formula & symmetry & theory & a-axis lattice constant [Å] & c-axis length [Å] \\
\hline
VIr6Rh & P4/mmm & r²SCAN & 3.822 & 7.640 \\